First-principles data

r2SCAN with HSE06's shift gives amorphous Se-As-Sb-Si (27 at.% As, 20 at.% Sb and 8 at.% Si, balance Se) (remark: a learned potential made the glass; this method failed a lab check: Tauc gap, between like materials) a theoretical Tauc gap of 1.25 eV.
r2SCAN with HSE06's shift gives amorphous titanium bismuth tungsten oxide (Bi/(Ti+Bi+W) = 0.19, W/(Ti+Bi+W) = 0.08) (remark: a learned potential made the glass) a theoretical Tauc gap of 3.84 eV and a refractive index at 633 nm of 2.389.
r2SCAN with HSE06's shift gives amorphous S-Se-As (41 at.% Se and 9 at.% As, balance S) (remark: a learned potential made the glass; this method failed a lab check: Tauc gap, between like materials) a theoretical Tauc gap of 1.96 eV.
r2SCAN with HSE06's shift gives amorphous SiBON (20.4 at.% Si, 16.7 at.% B, 56.5 at.% O and 6.3 at.% N) (remark: a learned potential made the glass) a theoretical Tauc gap of 6.03 eV and a refractive index at 633 nm of 1.512.
r2SCAN with HSE06's shift gives amorphous Zn44Ge30W20Sn6 oxide (remark: a learned potential made the glass) a theoretical Tauc gap of 4.15 eV and a refractive index at 633 nm of 1.900.
r2SCAN with HSE06's shift predicts that amorphous SiAlON (23.5 at.% Si, 15.7 at.% Al, 41.4 at.% O and 19.5 at.% N) (remark: a learned potential made the glass) has a theoretical Tauc gap of 5.54 eV and a refractive index at 633 nm of 1.732.
r2SCAN with HSE06's shift predicts that amorphous Hf68Lu32 oxynitride with 50% N (remark: a learned potential made the glass) has a theoretical Tauc gap of 3.36 eV and a refractive index at 633 nm of 2.409.
r2SCAN with HSE06's shift gives amorphous silicon boron phosphorus oxide (B/(Si+B+P) = 0.37, P/(Si+B+P) = 0.13) (remark: a learned potential made the glass) a theoretical Tauc gap of 7.94 eV and a refractive index at 633 nm of 1.469.
r2SCAN with HSE06's shift gives amorphous hafnium lanthanum silicon oxide (La/(Hf+La+Si) = 0.25, Si/(Hf+La+Si) = 0.23) (remark: a learned potential made the glass) a theoretical Tauc gap of 5.81 eV and a refractive index at 633 nm of 1.951.
r2SCAN with HSE06's shift gives amorphous Si55K30P15 oxide (remark: a learned potential made the glass) a theoretical Tauc gap of 6.51 eV and a refractive index at 633 nm of 1.477.
r2SCAN with HSE06's shift predicts that amorphous titanium niobium oxide (Ti0.92Nb0.08O2.04) (remark: a learned potential made the glass) has a theoretical Tauc gap of 3.94 eV and a refractive index at 633 nm of 2.436.
r2SCAN with HSE06's shift gives amorphous Si52Al31B17 oxide (remark: a learned potential made the glass) a theoretical Tauc gap of 6.73 eV and a refractive index at 633 nm of 1.507.